W$_2$S$_3$Te (space group No. 156), ε_[1$\bar{1}$00] = -3.6%, uniaxial; DFT-HSE06; theoretical E$_g$ 1.06 eV
WMoO$_6$ (space group No. 139), P = 5 GPa; GLLB-SC; theoretical E$_g$ 1.62 eV
chalcopyrite LiInTe2 (space group I-42d); DFT-PBEsol; theoretical E$_g$ 1.40 eV [experimental value: band gap = 1.5 eV (tetragonal, direct)]
Mo$_3$S$_4$Te$_2$, ultrathin sheet, +1.6% uniaxial strain along the shortest lattice vector; PBE0@PBE; theoretical E$_g$ 2.67 eV
ruthenium tetroxide (space group No. 15); DFT-r2SCAN; theoretical E$_g$ 2.58 eV
Cd$_2$STe (space group No. 115); DFT-r2SCAN; theoretical E$_g$ 0.92 eV
CsCl-type RbI (space group Pm-3m), +1% biaxial strain in the (001) plane; HSE06@PBE; theoretical E$_g$ 4.38 eV [experimental value: unstrained RbI (rocksalt, Fm-3m): band gap = 6.1 eV]
tantalum dioxyfluoride (space group No. 123); DFT-PBEsol; theoretical E$_g$ 1.47 eV [experimental value: TaO2F (Pm-3m): optical gap = 4.1 eV (powder, diffuse reflectance)]
BiInS2Te (space group Imm2); r²SCAN+D4; theoretical E$_g$ 1.30 eV
TlIn$_2$P$_3$ (space group No. 156); PBE0; theoretical E$_g$ 1.22 eV
Hf$_2$Zr$_2$CN$_3$ (space group No. 44); DFT-PBE; theoretical E$_g$ 0.00 eV
molybdenum ditelluride, ultrathin sheet, +6% uniaxial strain along the shortest lattice vector; DFT (LDA); theoretical E$_g$ 0.00 eV